Simulation summary

1. V3Ti (Cmcm), (001) slab, 8.4 Å thin film: PBEsol density of electronic states g(E) within roughly 0.2 eV on either side of the Fermi level 1.576 states/eV per atom